DFT results

At the hybrid DFT (HSE06) level, HfTaVSi<sub>6</sub> (hafnium tantalum vanadium silicide) (P2, monoclinic) shows a formation energy of -0.49 eV/atom.